{"compound": "MgZnSe2", "space_group": "P-4m2", "system": "Ru on Zn's site, an ordered alloy", "method": "DD-RSH-CAM", "nearest-neighbor Ru-Se distance (charge state +2) [angstrom]": 2.35, "displacement of Ru from the lattice site in charge state +2 [angstrom]": 0.01, "nearest-neighbor Ru-Se distance (charge state +1) [angstrom]": 2.52, "displacement of Ru from the lattice site in charge state +1 [angstrom]": 0.01, "nearest-neighbor Ru-Se distance (charge state 0) [angstrom]": 2.56, "displacement of Ru from the lattice site in charge state 0 [angstrom]": 0.00}
{"compound": "MgZn3Se4", "space_group": "P-43m", "system": "Ru on Zn's site, an ordered alloy", "method": "DD-RSH-CAM", "nearest-neighbor Ru-Se distance (charge state +2) [angstrom]": 2.35, "displacement of Ru from the lattice site in charge state +2 [angstrom]": 0.02, "nearest-neighbor Ru-Se distance (charge state +1) [angstrom]": 2.51, "displacement of Ru from the lattice site in charge state +1 [angstrom]": 0.01, "nearest-neighbor Ru-Se distance (charge state 0) [angstrom]": 2.55, "displacement of Ru from the lattice site in charge state 0 [angstrom]": 0.00}